Calculated properties

At the r2SCAN+rVV10 on rescaled r2SCAN geometries level, F bound to the C vacancy in cubic TaC (Fm-3m) (remark: not checked against measurements) shows a base-10 logarithm of the number of vacancies per host atom needed to bind half of the fluorine atoms at 100 °C of -65.6, a base-10 logarithm of the number of vacancies per host atom needed to bind half of the fluorine atoms at 400 °C of -36.2 and a base-10 logarithm of the number of vacancies per host atom needed to bind half of the fluorine atoms at 800 °C of -22.6.

At the r²SCAN level, F bound to the Al vacancy in cubic OsAl (Pm-3m) (remark: not checked against measurements; the lone vacancy reconstructs, with one Os atom moved from its own site to a site of Al) shows a base-10 logarithm of the number of vacancies per host atom needed to bind half of the fluorine atoms at 100 °C of -45.0, a base-10 logarithm of the number of vacancies per host atom needed to bind half of the fluorine atoms at 400 °C of -25.2 and a base-10 logarithm of the number of vacancies per host atom needed to bind half of the fluorine atoms at 800 °C of -16.0.

At the r²SCAN level, F bound to the N vacancy in cubic TiN (Fm-3m) (remark: not checked against measurements) shows a base-10 logarithm of the number of vacancies per host atom needed to bind half of the fluorine atoms at 100 °C of -77.8, a base-10 logarithm of the number of vacancies per host atom needed to bind half of the fluorine atoms at 400 °C of -43.6 and a base-10 logarithm of the number of vacancies per host atom needed to bind half of the fluorine atoms at 800 °C of -27.7.

According to r2SCAN+rVV10 on rescaled r2SCAN geometries, F trapped at a vacancy of Ta in TaN (P-62m) (the lowest of the inequivalent Ta sites) (remark: not checked against measurements) has a base-10 logarithm of the number of vacancies per host atom needed to bind half of the fluorine atoms at 100 °C of -26.7, a base-10 logarithm of the number of vacancies per host atom needed to bind half of the fluorine atoms at 400 °C of -15.2 and a base-10 logarithm of the number of vacancies per host atom needed to bind half of the fluorine atoms at 800 °C of -9.9.

According to r²SCAN, F bound to the Ni vacancy in orthorhombic Ni2Si (Pnma) (energetically most favorable Ni site) (remark: not checked against measurements) has a base-10 logarithm of the number of vacancies per host atom needed to bind half of the fluorine atoms at 100 °C of -26.8, a base-10 logarithm of the number of vacancies per host atom needed to bind half of the fluorine atoms at 400 °C of -15.1 and a base-10 logarithm of the number of vacancies per host atom needed to bind half of the fluorine atoms at 800 °C of -9.6.

At the RPBE on rescaled r2SCAN geometries level, F bound to the Al vacancy in tetragonal TiAl3 (I4/mmm) (energetically most favorable Al site) (remark: not checked against measurements) shows a base-10 logarithm of the number of vacancies per host atom needed to bind half of the fluorine atoms at 100 °C of -24.1, a base-10 logarithm of the number of vacancies per host atom needed to bind half of the fluorine atoms at 400 °C of -13.7 and a base-10 logarithm of the number of vacancies per host atom needed to bind half of the fluorine atoms at 800 °C of -8.9.

According to RPBE on rescaled r2SCAN geometries, F bound to the N vacancy in tetragonal TiAlN2 (I41/amd) (remark: not checked against measurements) has a base-10 logarithm of the number of vacancies per host atom needed to bind half of the fluorine atoms at 100 °C of -70.6, a base-10 logarithm of the number of vacancies per host atom needed to bind half of the fluorine atoms at 400 °C of -39.2 and a base-10 logarithm of the number of vacancies per host atom needed to bind half of the fluorine atoms at 800 °C of -24.7.

According to r2SCAN+rVV10 on rescaled r2SCAN geometries, F bound to the Ni vacancy in cubic NiAl (Pm-3m) (remark: not checked against measurements) has a base-10 logarithm of the number of vacancies per host atom needed to bind half of the fluorine atoms at 100 °C of -28.7, a base-10 logarithm of the number of vacancies per host atom needed to bind half of the fluorine atoms at 400 °C of -16.2 and a base-10 logarithm of the number of vacancies per host atom needed to bind half of the fluorine atoms at 800 °C of -10.5.